Within DFT (r2SCAN), Nb2VN3 (space group P-6m2) is found to have a volume per atom of 10.2 A^3/atom.
Li2CrSi4O10 (space group P-1) was studied in r2SCAN+U+rVV10, where its volume per atom equals 12.6 A^3/atom.
Te2S5 (space group P2/c) was studied in r2SCAN+rVV10, where its volume per atom equals 28.3 A^3/atom.
Within DFT (r2SCAN), Ga$_{2}$Si$_{2}$O$_{7}$ (space group C2/m) is found to have a volume per atom of 10.4 A^3/atom.
Within DFT (r2SCAN), MgCo$_{2}$Ge$_{2}$ (space group I4/mmm) is found to have a volume per atom of 14.7 A^3/atom.
FeIr$_{3}$ (space group I4/mmm) was studied in DFT (r2SCAN), where its volume per atom equals 13.8 A^3/atom.
Within DFT (r2SCAN), MgTiNb2 (space group Fm-3m) is found to have a volume per atom of 18.3 A^3/atom.
TiMoPt$_{2}$ (space group Pmma) was studied in DFT (r2SCAN), where its volume per atom equals 15.4 A^3/atom.